DFT-HSE06 predicts that a (101)-oriented tetragonal IrRh2Al3 surface (#123) (thickness t = 11.3 Å) has a vacuum work function of 3.9 eV. DFT-r2SCAN gives the (100) surface of CoPt3Ni2 (C2/m) (6.5 Å film) a vacuum work function of 4.9 eV. r2SCAN-L predicts that Co substituting for Mo in MAX-phase Mo2GaC (1/16 substitution) has an electronic density of states near the Fermi level (within about 0.4 eV) of 0.595 states/eV per atom. DFT-PBEsol gives pyrite-type SiN2 a median energy of optical transitions of 10.33 eV. r2SCAN+D3(BJ) predicts that orthorhombic Nb10SeO3 (#38) has a mean nearest-neighbour (NN) distance of selenium for a coordination number of 6 of 2.837 Å. r2SCAN+rVV10 predicts that a (100)-oriented tetragonal Ti2Co2Cu surface (#127) (thickness t = 10.0 Å) (remark: doubtful: it includes the strain energy of another functional's geometry) has a surface formation energy of 2.6 J m⁻². DFT-HSE06 gives a (100) film of Rb2CdF2Cl2 (approximately 9 Å thick, indexed in the ordered unit cell, with Zn on the outermost Cd sites) an ionization potential (IP) of 7.1 eV. DFT-r2SCAN gives hexagonal Mg2Ga (#189) a length of lattice vector a of 5.445 Å and a unit-cell edge length c of 4.660 Å. DFT-HSE06 predicts that orthorhombic Ga4N2PAs (#38) has a computed energy of the lowest unoccupied state relative to the highest occupied state of 0.044 eV. DFT-PBEsol predicts that rhombohedral La3Rh2 (#148) has an electronic density of states near the Fermi level (within about 0.4 eV) of 0.812 states/eV per atom. DFT-HSE06 predicts that a (10-10)-oriented hexagonal MgCuP surface (#186) (thickness t = 13.7 Å) (remark: doubtful: the run may have ended in a false, metastable or unconverged electronic or spin state) has a vacuum work function of 4.5 eV. DFT-HSE06 predicts that monoclinic Ba5Bi2O2 (#12) has a heat of formation of -1.7 eV/atom. DFT-PBEsol predicts that C substituting for P in orthorhombic Rb2Mg3GeP4 (#21) (1/16 substitution) has an energy of substitution of 3.6 eV. MACE-MPA-0 (machine-learned potential) predicts that Hf4Ag3PdCu4 (I4mm) has a cell volume per atom of 17 Å^3/atom. DFT-r2SCAN predicts that a (001)-oriented monoclinic KAsF6 surface (#12) (thickness t = 12.6 Å) has a surface formation energy of 0.1 J m⁻². PET-OMAD-S (machine-learned potential) predicts that rhombohedral BaAgZn2 (#160) has a lowest Γ-point phonon frequency excluding acoustic modes (imaginary reported as negative) of 47.99 cm-1. DFT-HSE06 gives a neutral K vacancy (12-fold site) in K3NiO2 (P42/mnm) (24-atom cell, from the pure elements) (remark: doubtful: it includes the strain energy of another functional's geometry) a formation enthalpy of 0.6 eV. WC predicts that a (100)-oriented tetragonal Cs2AuH5 surface (#107) (thickness t = 6.2 Å) has a computed lowest direct bandgap of 2.031 eV. r2SCAN+rVV10 gives Bi substituting for La in monoclinic LaSbO4 (#15) (1/8 substitution) an energy of substitution of 6.4 eV. DFT-PBEsol predicts that a (100)-oriented orthorhombic TaMo3CN surface (#44) (thickness t = 4.3 Å) has a surface formation energy of 2.3 J m⁻². optB88-vdW predicts that Ge substituting for Al in normal spinel NiAl2O4 (1/16 substitution) (remark: doubtful: the run may have ended in a false, metastable or unconverged electronic or spin state) has an electronic density of states near the Fermi level (within about 0.4 eV) of 0.410 states/eV per atom, a spin polarization near the Fermi level of -49.75 %, a total spin moment ms of the cell of 11.55 μ_B and a largest local magnetic moment (spin contribution) of 1.536 μ_B. rMGGAC predicts that a neutral F monovacancy in trigonal PbB2O3F2 (#157) (calculated in a cell of 24 atoms) has a total spin moment ms of the cell of 0.996 μ_B and a largest local magnetic moment (spin contribution) of 0.089 μ_B. DFT-HSE06 gives orthorhombic MnBiSe2Br (#62) (remark: not the ground state) a magnetic moment per atom of 1.0 Bohr magnetons per atom. DFT-PBEsol predicts that a (10-10) film of V6Au (~10 Å slab cut parallel to the {541} planes of the cubic parent structure) has an electronic density of states near the Fermi level (within about 0.2 eV) of 1.178 states/eV per atom. HSE03 gives hexagonal Mg3Ru2PtSn3 (#189) a computed band gap Eg of 0.0 eV. DFT-r2SCAN gives O substituting for C (5-fold site) in rhombohedral Ti2Al2Hf2C5 (#166) (1/15 substitution) an electronic density of states near the Fermi level (within about 0.4 eV) of 0.328 states/eV per atom. DFT-r2SCAN gives a (110) film of Ru4CuAl5 (~9 Å slab cut parallel to the {310} planes of the cubic parent structure) a vacuum work function of 4.3 eV. DFT-r2SCAN predicts that a (100)-oriented tetragonal TiAg4 surface (#87) (thickness t = 16.1 Å) has an electronic density of states near the Fermi level (within about 0.2 eV) of 0.637 states/eV per atom. DFT-HSE06 predicts that a (010)-oriented monoclinic Sr2Cu surface (#12) (thickness t = 8.6 Å) has a computed band gap Eg of 0.0 eV. v2-sregTM predicts that a (010)-oriented orthorhombic YAgSi surface (#62) (thickness t = 8.3 Å) has a vacuum work function of 3.9 eV. DFT-HSE06 gives a neutral Au vacancy in AuCu3Zn4 (P4/mmm) (32-atom cell, from the pure elements) (remark: doubtful: it includes the strain energy of another functional's geometry) a formation enthalpy of 1.0 eV. DFT-HSE06 predicts that the neutral P self-interstitial in orthorhombic In5GaP4Sb2 (#21) (24-atom cell, chemical potentials of the pure elements) (remark: doubtful: it includes the strain energy of another functional's geometry) has a formation enthalpy of 2.9 eV.